Au7CuIn2Sb2 [#12], Cu_In⁰ defect, 24-atom supercell by PBEsol -> N(E) within ~0.4 eV of EF 0.412 states/eV per atom